Calculated properties

Formula; Symmetry; Functional; Remark; Theoretical VBM–CBM gap [eV]
cubic Ge1 Mg6 S6 Se2; Fm-3m; HSE; -; 1.88
BaIn2As2; P63/mmc; HSE06+D3; -; 0.29
hexagonal N3 Na1 W2; P63/mmc; r²SCAN; without spin-orbit coupling; 0.00
Zr2ON2; Ibca; HSE; -; 2.74